First-principles data

## PdS$_{2}$O$_{7}$ [P2$_{1}$/c]
DFT (r2SCAN) results
elastic constant (C46): 11.4 GPa

## Ti$_{3}$GaC [Cmcm]
DFT (r2SCAN) results
elastic constant (C11): 313 GPa
elastic constant (C12): 95.7 GPa
elastic constant (C13): 88.3 GPa
elastic constant (C22): 240 GPa
elastic constant (C23): 82.2 GPa
elastic constant (C33): 339 GPa

## cubic perovskite CsCdBr$_{3}$ [Pm$\bar{3}$m]
r²SCAN+rVV10 results
elastic constant (C11): 58.4 GPa
elastic constant (C12): 18.8 GPa
elastic constant (C44): 13.3 GPa

## Ca$_{2}$Mg [P4/mmm]
DFT (r2SCAN) results
elastic constant (C11): 34.9 GPa
elastic constant (C12): 14.6 GPa
elastic constant (C13): 18.9 GPa
elastic constant (C33): 29.0 GPa
elastic constant (C44): 23.2 GPa
elastic constant (C66): 19.9 GPa